First-principles data

Task: estimate the SOGGA11 result for Zr substituting for Ta (site 1 of 3) in Ta3Nb2C2N3 (P3m1) (1 in 12).
Answer: DOS within ~0.4 eV of E$_{F}$ 0.459 states/eV per atom

Task: estimate the MS-PBEl result for a (110)-oriented film of In$_{2}$Y$_{3}$La (thickness ≈ 9 Å, indexed as {10-10} in the underlying hexagonal cell).
Answer: WF 3.4 eV

Q: What does r2SCAN-L give for a neutral O vacancy (3-fold site) in NiVO4 (C2/c) (36-atom cell)?
A: The net spin magnetization integrated over the cell is 8 μ_B and the largest atomic spin magnetic moment is 1.235 μ_B.

Q: What does DFT-HSE06 give for ZnSiPAs (I2$_{1}$2$_{1}$2$_{1}$, No. 24)?
A: The calculated widest band gap in the vicinity of the Fermi level is 1.802 eV and the calculated E$_{LUMO}$ − E$_{HOMO}$ is 1.802 eV.

Task: estimate the DFT-PBEsol result for PdCa$_{2}$H$_{4}$ (I4/mmm, No. 139) (remark: without LO-TO splitting).
Answer: maximum zone-center phonon frequency (no LO-TO splitting) 1764 1/cm

Task: estimate the DFT-HSE06 result for a neutral missing B atom in bandylite (H$_{4}$CuBO$_{4}$Cl) (44-atom host supercell).
Answer: calculated widest band gap in the vicinity of the Fermi level 2.179 eV, calculated E$_{LUMO}$ − E$_{HOMO}$ 0.987 eV, net spin magnetization integrated over the cell 3 μ_B and largest atomic spin magnetic moment 0.783 μ_B

Q: What does mBEEF give for MoTa$_{3}$As$_{3}$P (Cm, No. 8) (remark: doubtful: it includes the strain energy of another functional's geometry)?
A: The formation energy is -0.5 eV atom⁻¹.

Task: estimate the DFT-PBEsol result for a Sc dopant on an Y site in Ga$_{4}$CuPt$_{3}$Y$_{2}$ (C222, No. 21) (sublattice concentration 1/6).
Answer: DOS within ~0.4 eV of E$_{F}$ 0.524 states/eV per atom

Task: estimate the DFT-r2SCAN result for the NiTiSi(10-10) surface (P-62m, No. 189) (thickness t = 5.2 Å).
Answer: WF 3.6 eV

Task: estimate the MACE-MPA-0 (machine-learned potential) result for Al$_{4}$PtCuTi$_{2}$ (P4/mmm, No. 123).
Answer: mixing enthalpy with respect to P4/mmm TiCuAl$_{2}$ and P4/mmm TiPtAl$_{2}$ -31.90 meV/atom

Q: What does DFT-HSE06 give for the (010) surface of Au7Zn2Ga2 (Imm2) (12.4 Å film)?
A: The WF is 4.7 eV.

Task: estimate the DFT-PBEsol result for NaCoCaBaN (Imma, No. 74).
Answer: formation energy -0.2 eV atom⁻¹

Task: estimate the r2SCAN+D3(BJ) result for the aluminum niobate(100) surface (I4$_{1}$md, No. 109) (thickness t = 9.7 Å).
Answer: CBM depth below vacuum 5.4 eV

Task: estimate the r2SCAN+SOC result for BiAgSrBa (F-43m, No. 216) (remark: doubtful: it includes the strain energy of another functional's geometry).
Answer: formation energy -0.7 eV atom⁻¹

Task: estimate the HSE06+D3 result for silicon monosulfide (Imma, No. 74).
Answer: calculated bandgap 1.0 eV

Q: What does DFT-r2SCAN give for the SnAu$_{2}$Ba$_{2}$(010) surface (Immm, No. 71) (thickness t = 12.8 Å)?
A: The E$_{surf}$ is 0.5 J/m².

Task: estimate the DFT-r2SCAN result for CsKMg2Sb2 (P4mm).
Answer: cell length a 4.878 Å and cell parameter along the c axis 8.853 Å

Task: estimate the WC result for Co3Si (Pmmn) (remark: doubtful: it includes the strain energy of another functional's geometry).
Answer: formation energy -0.3 eV atom⁻¹

Task: estimate the DFT-r2SCAN result for a Br dopant on a Se site (6-fold site) in Y$_{3}$MgBa$_{3}$Se$_{8}$ (R-3m, No. 166) (sublattice concentration 1/16) (remark: doubtful).
Answer: substitution energy 1.3 eV

Q: What does rev-vdW-DF2 give for Pb substituting for Ga in Ti4GaGeN2 (P-6m2) (1 in 4) (remark: doubtful: it includes the strain energy of another functional's geometry)?
A: The substitution energy is 1.3 eV.

Task: estimate the DFT-r2SCAN result for VNb$_{3}$Sr$_{5}$O$_{15}$ (P3m1, No. 156) (remark: doubtful: the cell and its end members may not have kept one structure).
Answer: mixing enthalpy with respect to P-3m1 Sr$_{5}$Nb$_{4}$O$_{15}$ and P-3m1 Sr$_{5}$V$_{4}$O$_{15}$ -6.844 meV/atom

Q: What does PET-OMat-S (machine-learned potential) give for a Cu dopant on a Pd site (next to 1 Te) in Pd$_{13}$Te$_{3}$ (Fd-3m, No. 227) (sublattice concentration 1/26)?
A: The substitution energy is 0.3 eV.

Q: What does DFT-r2SCAN give for the Ag$_{3}$MgCa$_{2}$(10-10) surface (P-3m1, No. 164) (thickness t = 8.7 Å)?
A: The average nearest-neighbor distance ⟨d$_{NN}$⟩ is 2.917 Å, the film thickness t from the outermost nuclear positions is 7.672 Å and the shortest interatomic distance is 2.791 Å.

Task: estimate the r2SCAN+D3(BJ) result for a nanosheet of HgSnSe$_{2}$ (R3m, No. 160) (1L nanosheet).
Answer: formation energy -0.1 eV atom⁻¹

Q: What does DFT-HSE06 give for La substituting for Sc in Sc3Ir2Ga3 (P31m) (1 in 9)?
A: The DOS within ~0.4 eV of E$_{F}$ is 0.388 states/eV per atom.

Task: estimate the DFT-r2SCAN result for a neutral Au interstitial in Mg3Au12In (P4/mmm) (32-atom cell).
Answer: largest atomic shift in the host crystal 1.310 Å

Q: What does DFT-PBEsol give for a neutral missing Sr atom (site 1 of 3) in ordered Sr$_{4.5}$Ca$_{0.5}$Si$_{3}$ (C2/m, No. 12) (32-atom host supercell)?
A: The average displacement of first-nearest-neighbor atoms away from the defect site is 0.127 Å and the largest atomic shift in the host crystal is 0.227 Å.

Task: estimate the DFT-r2SCAN result for CdZnCu$_{4}$Ge$_{2}$S$_{4}$Te$_{4}$ (P1, No. 1).
Answer: electron effective mass 0.10 m_e

Task: estimate the DSH result for InAgMg$_{2}$Se$_{4}$ (Cm, No. 8).
Answer: calculated widest band gap in the vicinity of the Fermi level 1.741 eV and calculated E$_{LUMO}$ − E$_{HOMO}$ 1.741 eV

Task: estimate the DFT-r2SCAN result for a neutral Ni-on-Cu antisite (next to 12 Cu) in NiCu3 (P4/mmm) (32-atom cell, Ni-rich).
Answer: defect formation energy 0.2 eV

Task: estimate the DFT-HSE06 result for the WCaRa$_{2}$O$_{6}$(110) surface (Fm-3m, No. 225) (thickness t = 6.0 Å).
Answer: CBM depth below vacuum 2.1 eV

Q: What does PET-MAD-S 1.6 (machine-learned potential) give for Al$_{3}$Ga$_{2}$PAs$_{4}$ (R3m, No. 160) (remark: without LO-TO splitting)?
A: The maximum zone-center phonon frequency (no LO-TO splitting) is 436 1/cm.